Computed values

| Compound | System | Method | Remark | Result |
|---|---|---|---|---|
| a-SiO2 with a surface OH coverage of 4.1 per nm² | reaction O-H* + Ta(NtBu)(NMe2)3 → O-Ta(NHtBu)(NMe2)3* (Ta(NtBu)(NMe2)3 = (tert-butylimido)tris(dimethylamido)tantalum), 10 Pa gas pressure, 1.45 nm² cell | transition-state theory on HSE06-D3(BJ)//r²SCAN+rVV10 | r2SCAN+rVV10 missed its lab check on sticking probabilities; no saddle was found; one patch of a glass that a learned potential made; the reference surface relaxed to a lower form; the slab has a lower form | log10 of the forward rate per site in s⁻¹, ignoring the reverse reaction (250 °C) 4.1 |
| amorphous Al2O3 with 7.2 OH per nm², carrying the product of O-H* + Ru(EtCp)2 → O-Ru(EtCp)* + EtCpH | reaction Ru(EtCp)* + H2 → RuH(EtCp)* + H* (with that H on an atom that held the fragment), 1.11 nm² cell, gas at 10 Pa | transition-state theory on optB88-vdW//r²SCAN+rVV10 | not checked against measurements; one patch of a glass that a learned potential made; the adsorbed molecule has a nearly broken bond; the slab has a lower form | Arrhenius activation energy of the reaction from the adsorbed state (250 °C) 0.76 eV; log10 of the rate constant of the reaction from the adsorbed state in s⁻¹ (250 °C) 5.7; log10 of the forward rate per site in s⁻¹, ignoring the reverse reaction (250 °C) -4.7 |
| Mo/o-Hf0.5Zr0.5O2/Mo stack in short circuit ((001)-oriented Pca2_1 film, (110)-oriented metal) | 8 cation planes thick, ordered alloy, bcc Mo strained to fit the film, abrupt single-domain model, polarization counted from cubic fluorite, with 1/2 N added for each outermost cation at its top interface, polarized away from the top interface, at the interface that the polarization points toward | r²SCAN+rVV10 | not checked against measurements | areal density of contacts from the film's O to the electrode's Mo 11.4 per nm²; shortest length of contacts from the film's O to the electrode's Mo 2.12 Å; mean length of contacts from the film's O to the electrode's Mo 2.18 Å; areal density of contacts from the film's Hf to the electrode's Mo 13.9 per nm²; shortest length of contacts from the film's Hf to the electrode's Mo 2.79 Å; mean length of contacts from the film's Hf to the electrode's Mo 3.27 Å |
| 4-layer stack of InSe in AbbA BccB AbbA BccB stacking | registry given bottom first, anions in caps | r²SCAN+rVV10 | not checked against measurements | valence band maximum relative to the vacuum above (at 0.11 of the way from Γ to K) -5.721 eV; share of the valence band maximum on layer 1 from the bottom 15 %; share of the valence band maximum on layer 2 from the bottom 34 %; share of the valence band maximum on layer 3 from the bottom 36 %; share of the valence band maximum on layer 4 from the bottom 15 %; conduction band minimum relative to the vacuum above (at Γ) -4.548 eV |